First-principles data

Ta [Im-3m, no. 229], copper replacing tantalum at the pure screw (1/2)⟨111⟩ dislocation, Burgers vector 1/2⟨111⟩, line along ⟨111⟩, one defect per 8.5 Å of line | PBEsol | distance from Cu to its nearest atom (in the bulk) 2.82 Å | Löwdin charge of Cu (in the bulk) 0.68 e
Co [P63/mmc, no. 194], Cu_Co at an edge ⟨a⟩ dislocation with a prismatic glide plane, Burgers vector 1/3⟨11-20⟩, line along [0001], glide plane (1-100), one defect per 8.2 Å of line | RPBE | distance from Cu to its nearest atom (in the bulk) 2.52 Å | Löwdin charge of Cu (in the bulk) 0.40 e | Hirshfeld moment of Cu (in the bulk) 0.11 μB
interstitial Cu atom in borosilicate glass with a B:Si ratio of 4:15, charge +2, mean over cells' lowest sites | r2SCAN (remark: this method missed its lab check; the glass is a bond-switching model) | distance from Cu to its nearest atom 1.92 Å
GaAs [F-43m, no. 216], Cu interstitial at the As-core 30° Shockley partial dislocation, Burgers vector 1/6⟨112⟩, line along ⟨110⟩, glide plane (111), core structure: glide set, with its core atoms paired along the line, one defect per 16.0 Å of line | r2SCAN | distance from Cu to its nearest atom (in the bulk, charge +1) 2.49 Å | Löwdin charge of Cu (in the bulk, charge +1) 0.84 e